## a-InGaO (In:Ga = 1:5), O atom (bonded to 2 In and 2 Ga; 2.98 Å from the defect) at an O vacancy holding two H (charge +2; as one H on metal and a hydroxyl; the missing O was bonded to 1 In and 2 Ga; nearest metals Ga at 1.8 Å, Ga at 1.9 Å, In at 2.3 Å, Ga at 3.1 Å and Ga at 3.3 Å)
LAK on r2SCAN geometries results
remark: such values missed their lab check; a learned potential made the glass; the sign means little, as η is near 1
quadrupole coupling C_Q of ¹⁷O: -1.80 MHz

## a-InGaO (In:Ga = 3:1), O atom (bonded to 3 In and 1 Ga at 1.95 to 2.35 Å), no defects, quench #8
r2SCAN with semicore states results
remark: such values missed their lab check; a learned potential made the glass
quadrupole coupling C_Q of ¹⁷O: -1.57 MHz